Computed values

r²SCAN+rVV10 predicts that the (100) surface of TlNbI3BrCl2 (space group P1) (remark: may be polar) has a surface energy per unit area of 0.17 J/m^2.
r²SCAN+rVV10 gives In₆Cu₃TlSiTe₁₃(101̄1) surface (space group R3) (remark: may be polar) a surface energy per unit area of 0.46 J/m^2.